DFT results

Within r²SCAN+rVV10, MgSnSb2 [I-42d] (temperature: 300) is found to have a max. principal κ_L (300 K, BTE, r2SCAN) of 7.85 W/(m K), an average lattice thermal conductivity κ_L at 300 K without isotope scattering (Boltzmann transport equation, r2SCAN) of 7.87 W/(m K), a 4ph scattering rate Γ_4ph normalised by the total rate for heat-carrying modes at 300 K (BTE with r2SCAN force constants) of 20.5 %, a phonon MFP at 50% of cumulative κ_L at 300 K from the Boltzmann transport equation with r2SCAN of 329.2 nm, a κ_lat along the a axis at 300 K from the phonon Boltzmann equation in r2SCAN of 7.72 W/(m K) and a κ_L along b at 300 K (r2SCAN, phonon BTE) of 7.72 W/(m K). Within r2SCAN, AgAs2 [#29] is found to have a max. principal κ_L (300 K, BTE, r2SCAN) of 0.83 W/(m K). Within r²SCAN+rVV10, Al2In2GeTe4 [#5] (temperature: 300) is found to have a max. principal κ_L (300 K, BTE, r2SCAN) of 4.89 W/(m K), an average lattice thermal conductivity κ_L at 300 K without isotope scattering (Boltzmann transport equation, r2SCAN) of 4.35 W/(m K), a 4ph scattering rate Γ_4ph normalised by the total rate for heat-carrying modes at 300 K (BTE with r2SCAN force constants) of 8.0 %, a phonon MFP at 50% of cumulative κ_L at 300 K from the Boltzmann transport equation with r2SCAN of 110.0 nm, a κ_lat along the a axis at 300 K from the phonon Boltzmann equation in r2SCAN of 4.71 W/(m K) and a κ_L along b at 300 K (r2SCAN, phonon BTE) of 3.80 W/(m K). Within r²SCAN+rVV10, GeSiTe3 [C2] (temperature: 300) is found to have a max. principal κ_L (300 K, BTE, r2SCAN) of 0.96 W/(m K), an average lattice thermal conductivity κ_L at 300 K without isotope scattering (Boltzmann transport equation, r2SCAN) of 0.77 W/(m K), a 4ph scattering rate Γ_4ph normalised by the total rate for heat-carrying modes at 300 K (BTE with r2SCAN force constants) of 19.4 %, a phonon MFP at 50% of cumulative κ_L at 300 K from the Boltzmann transport equation with r2SCAN of 31.9 nm, a κ_lat along the a axis at 300 K from the phonon Boltzmann equation in r2SCAN of 0.80 W/(m K) and a κ_L along b at 300 K (r2SCAN, phonon BTE) of 0.96 W/(m K). Hg2MgS3 [#44] was studied in r²SCAN+rVV10, where its max. principal κ_L (300 K, BTE, r2SCAN) equals 1.61 W/(m K). Within r2SCAN, ZrGeO4 (zirconium germanate) [#141] (temperature: 300) is found to have a max. principal κ_L (300 K, BTE, r2SCAN) of 15.72 W/(m K), an average lattice thermal conductivity κ_L at 300 K without isotope scattering (Boltzmann transport equation, r2SCAN) of 14.17 W/(m K), a 4ph scattering rate Γ_4ph normalised by the total rate for heat-carrying modes at 300 K (BTE with r2SCAN force constants) of 4.7 %, a phonon MFP at 50% of cumulative κ_L at 300 K from the Boltzmann transport equation with r2SCAN of 35.8 nm, a κ_lat along the a axis at 300 K from the phonon Boltzmann equation in r2SCAN of 13.07 W/(m K) and a κ_L along b at 300 K (r2SCAN, phonon BTE) of 13.07 W/(m K). Mg2SiO4 [Fd-3m] was studied in r2SCAN, where its max. principal κ_L (300 K, BTE, r2SCAN) equals 33.37 W/(m K). Within r²SCAN+rVV10, In7As5S3 [#8] is found to have a max. principal κ_L (300 K, BTE, r2SCAN) of 7.25 W/(m K) and a lattice thermal conductivity relative to bulk for a grain size of 50 nm at 300 K (dispersion-corrected r2SCAN) of 34 %. GeSiAs2 [#160] (temperature: 300) was studied in r²SCAN+D4, where its max. principal κ_L (300 K, BTE, r2SCAN) equals 57.21 W/(m K), its average lattice thermal conductivity κ_L at 300 K without isotope scattering (Boltzmann transport equation, r2SCAN) equals 40.89 W/(m K), its 4ph scattering rate Γ_4ph normalised by the total rate for heat-carrying modes at 300 K (BTE with r2SCAN force constants) equals 7.3 %, its phonon MFP at 50% of cumulative κ_L at 300 K from the Boltzmann transport equation with r2SCAN equals 209.6 nm, its κ_lat along the a axis at 300 K from the phonon Boltzmann equation in r2SCAN equals 57.21 W/(m K) and its κ_L along b at 300 K (r2SCAN, phonon BTE) equals 57.21 W/(m K). delafossite copper gallium oxide (temperature: 300) was studied in r2SCAN, where its max. principal κ_L (300 K, BTE, r2SCAN) equals 42.15 W/(m K), its average lattice thermal conductivity κ_L at 300 K without isotope scattering (Boltzmann transport equation, r2SCAN) equals 30.03 W/(m K), its 4ph scattering rate Γ_4ph normalised by the total rate for heat-carrying modes at 300 K (BTE with r2SCAN force constants) equals 15.0 %, its phonon MFP at 50% of cumulative κ_L at 300 K from the Boltzmann transport equation with r2SCAN equals 121.6 nm, its κ_lat along the a axis at 300 K from the phonon Boltzmann equation in r2SCAN equals 23.17 W/(m K) and its κ_L along b at 300 K (r2SCAN, phonon BTE) equals 23.17 W/(m K). orthorhombic yttrium fluoride (temperature: 300) was studied in r2SCAN, where its max. principal κ_L (300 K, BTE, r2SCAN) equals 4.92 W/(m K), its average lattice thermal conductivity κ_L at 300 K without isotope scattering (Boltzmann transport equation, r2SCAN) equals 4.31 W/(m K), its 4ph scattering rate Γ_4ph normalised by the total rate for heat-carrying modes at 300 K (BTE with r2SCAN force constants) equals 7.0 %, its phonon MFP at 50% of cumulative κ_L at 300 K from the Boltzmann transport equation with r2SCAN equals 11.0 nm, its κ_lat along the a axis at 300 K from the phonon Boltzmann equation in r2SCAN equals 4.90 W/(m K) and its κ_L along b at 300 K (r2SCAN, phonon BTE) equals 4.92 W/(m K). AlSi2C4P [I-42m] (temperature: 300, grain: 20) was studied in r2SCAN, where its max. principal κ_L (300 K, BTE, r2SCAN) equals 299.12 W/(m K), its average lattice thermal conductivity κ_L at 300 K without isotope scattering (Boltzmann transport equation, r2SCAN) equals 306.21 W/(m K), its 4ph scattering rate Γ_4ph normalised by the total rate for heat-carrying modes at 300 K (BTE with r2SCAN force constants) equals 1.3 %, its phonon MFP at 50% of cumulative κ_L at 300 K from the Boltzmann transport equation with r2SCAN equals 414.1 nm, its κ_lat along the a axis at 300 K from the phonon Boltzmann equation in r2SCAN equals 299.12 W/(m K) and its κ_L along b at 300 K (r2SCAN, phonon BTE) equals 299.12 W/(m K). Within r2SCAN, Al4Co2O9 [#165] (temperature: 300) is found to have a max. principal κ_L (300 K, BTE, r2SCAN) of 38.27 W/(m K), an average lattice thermal conductivity κ_L at 300 K without isotope scattering (Boltzmann transport equation, r2SCAN) of 36.89 W/(m K), a 4ph scattering rate Γ_4ph normalised by the total rate for heat-carrying modes at 300 K (BTE with r2SCAN force constants) of 1.6 %, a phonon MFP at 50% of cumulative κ_L at 300 K from the Boltzmann transport equation with r2SCAN of 86.1 nm, a κ_lat along the a axis at 300 K from the phonon Boltzmann equation in r2SCAN of 35.65 W/(m K) and a κ_L along b at 300 K (r2SCAN, phonon BTE) of 35.65 W/(m K). BSCl [#186] (temperature: 300, grain: 20) was studied in r²SCAN+rVV10, where its max. principal κ_L (300 K, BTE, r2SCAN) equals 48.47 W/(m K), its average lattice thermal conductivity κ_L at 300 K without isotope scattering (Boltzmann transport equation, r2SCAN) equals 36.41 W/(m K), its 4ph scattering rate Γ_4ph normalised by the total rate for heat-carrying modes at 300 K (BTE with r2SCAN force constants) equals 8.0 %, its phonon MFP at 50% of cumulative κ_L at 300 K from the Boltzmann transport equation with r2SCAN equals 37.8 nm, its κ_lat along the a axis at 300 K from the phonon Boltzmann equation in r2SCAN equals 48.47 W/(m K) and its κ_L along b at 300 K (r2SCAN, phonon BTE) equals 48.47 W/(m K). Ra2Sn [Fm-3m] (temperature: 300) was studied in r2SCAN, where its max. principal κ_L (300 K, BTE, r2SCAN) equals 1.93 W/(m K), its average lattice thermal conductivity κ_L at 300 K without isotope scattering (Boltzmann transport equation, r2SCAN) equals 1.94 W/(m K), its 4ph scattering rate Γ_4ph normalised by the total rate for heat-carrying modes at 300 K (BTE with r2SCAN force constants) equals 8.4 %, its phonon MFP at 50% of cumulative κ_L at 300 K from the Boltzmann transport equation with r2SCAN equals 38.9 nm, its κ_lat along the a axis at 300 K from the phonon Boltzmann equation in r2SCAN equals 1.93 W/(m K) and its κ_L along b at 300 K (r2SCAN, phonon BTE) equals 1.93 W/(m K). Within r2SCAN, Cs2SmReN4 [Pmn21] (temperature: 300) is found to have a max. principal κ_L (300 K, BTE, r2SCAN) of 0.80 W/(m K), an average lattice thermal conductivity κ_L at 300 K without isotope scattering (Boltzmann transport equation, r2SCAN) of 0.73 W/(m K), a 4ph scattering rate Γ_4ph normalised by the total rate for heat-carrying modes at 300 K (BTE with r2SCAN force constants) of 25.5 %, a phonon MFP at 50% of cumulative κ_L at 300 K from the Boltzmann transport equation with r2SCAN of 7.3 nm, a κ_lat along the a axis at 300 K from the phonon Boltzmann equation in r2SCAN of 0.80 W/(m K) and a κ_L along b at 300 K (r2SCAN, phonon BTE) of 0.67 W/(m K).